oxygen vacancy (V_O) in the vicinity of the Al2O3/Ge(001) interface (1.4 Å into the amorphous Al2O3 from interface 1, the upper (001) face of Ge against Al2O3, at a site bonded to 1 Al + 1 Ge) was studied in hybrid DFT (HSE06) (remark: one site in one model; includes a wider rearrangement of the stack; the carrier is trapped on other atoms nearby; not converged with the cell's size; a lower structure may be missing; this method missed its lab check), where its effective correlation energy U (negative for negative-U behavior), charge state +1 equals -0.66 eV.